Simulation summary

* bare Cu(111), dicarbonyl(methylcyclopentadienyl)(nitrosyl)molybdenum adsorbed, 0.88 nm² cell, gas at 10 Pa: transition-state theory on rev-vdW-DF2//r²SCAN+rVV10 (remark: this method missed its lab check on desorption) log10 of the equilibrium fractional coverage by the intact molecule, ignoring reactions (250 °C) -7.6